Simulation summary

Tl2HgSe2 in #14, neutral native mercury interstitial, 30-atom host supercell, chemical potentials taken from the elemental phases by r2SCAN+D4+SOC (remark: doubtful: it includes the strain energy of another functional's geometry) → energy of formation 0.86 eV
CaZn3F8 in Cm, neutral F interstitial, 36-atom cell, from the pure elements by DFT-r2SCAN → energy of formation 0.38 eV
YFeSi in P4/nmm, neutral Y vacancy, 24-atom cell, from the pure elements by DFT-PBEsol → energy of formation 3.59 eV
Zn2SeTe in P3m1, neutral Te-on-Zn antisite (next to 3 Se and 1 Te), 36-atom cell, from the pure elements by DFT-PBEsol → energy of formation 3.09 eV
Ge2BiSbSe5 in #8, neutral antimony monovacancy, 36-atom host supercell, chemical potentials taken from the elemental phases by DFT-PBEsol → energy of formation 1.47 eV
Ga2Al2AsSb3 in P3m1, neutral Sb vacancy (next to 1 Al and 3 Ga), 32-atom cell, from the pure elements by DFT-r2SCAN → energy of formation 3.23 eV
ordered AlP0.25Sb0.75 in #160, neutral antimony monovacancy (site 1 of 3), 32-atom host supercell, chemical potentials taken from the elemental phases by LAK (remark: doubtful: it includes the strain energy of another functional's geometry) → energy of formation 3.70 eV
Sc4CSb2 in #139, neutral interstitial hydrogen atom, 35-atom host supercell, chemical potentials taken from the elemental phases by DFT-PBEsol → energy of formation 0.22 eV
Mg7In2 in #162, neutral interstitial hydrogen atom, In-rich environment, 27 atoms per supercell by WC (remark: doubtful: it includes the strain energy of another functional's geometry) → energy of formation -0.13 eV
BaLaAl2Ge2 in #164, neutral aluminum-on-germanium antisite defect, 54-atom host supercell, chemical potentials taken from the elemental phases by DFT-HSE06 (remark: doubtful: it includes the strain energy of another functional's geometry) → energy of formation 0.57 eV
Ca2VO3 in Immm, neutral O vacancy (site 1 of 2), 36-atom cell, from the pure elements by DFT-PBEsol → energy of formation 5.97 eV
Nb3Mo3AgAl in #146, neutral silver monovacancy, 32-atom host supercell, chemical potentials taken from the elemental phases by DFT-PBEsol → energy of formation 2.24 eV